## rhombohedral KBO2 (potassium metaborate) in R-3c, No. 167, neutral O monovacancy (6-fold site), simulation box of 48 atoms
HSEsol results
calculated max. energy gap near E_F: 3.439 eV
calculated highest occupied to lowest unoccupied eigenvalue gap: 3.439 eV

## Zr2I5Cl in Amm2, Te substituting for I (site 2 of 3), 5% Te
CAM-B3LYP results
highest spin magnetic moment among all atomic sites: 0.233 Bohr magnetons